First-principles data

[r2SCAN ΔSCF on r2SCAN+rVV10 geometries] am-SiO2 with a surface concentration of 4.1 Si-CH3 moieties per nm², C atom (in a molecule with no bond to the surface; bonded to 3 H and Hf) of intact adsorbed Hf(MeCp)2Me(OMe), at a coverage of 0.69/nm² (remark: its lab check passed, but had no case like this; one small patch, and a learned potential made the glass): core-level C 1s binding energy (from the vacuum level of the adsorbate-free surface, calibrated to one measured line) = 287.47 eV